Calculated properties

FeTiTaO$_{6}$ (P4$_{2}$nm), ion: O, by: vacancy, directions: 3; a learned potential (on structures that it relaxed and DFT didn't); 3D percolation barrier for oxygen vacancy hopping, computed with a machine-learning force field (MLFF) 1.52 eV
zircon-type TmCrO$_{4}$, ion: O, by: vacancy, directions: 3; a learned potential (on structures that it relaxed and DFT didn't); 3D percolation barrier for oxygen vacancy hopping, computed with a machine-learning force field (MLFF) 0.62 eV
Ba2Hf7O16 (R-3), ion: O, by: vacancy, directions: 3; a learned potential (on structures that it relaxed and DFT didn't); 3D percolation barrier for oxygen vacancy hopping, computed with a machine-learning force field (MLFF) 2.80 eV
Ga$_{2}$Al$_{4}$O$_{9}$ (P-3c1), ion: O, by: vacancy, directions: 3; a learned potential (on structures that it relaxed and DFT didn't); 3D percolation barrier for oxygen vacancy hopping, computed with a machine-learning force field (MLFF) 1.83 eV